First-principles data

RPBE run on Ge1 Pr1 Zr1 (I4/mmm, #139), (001)-oriented surface (remark: on (001), nearest to Pr) finished: RPBE energy of NH3 fragments coadsorbed on neighboring sites = -0.91 eV
RPBE run on Ge1 La1 Zr1 (I4/mmm, #139), (001)-oriented surface (remark: on (001), nearest to La) finished: RPBE energy of NH3 fragments coadsorbed on neighboring sites = -1.05 eV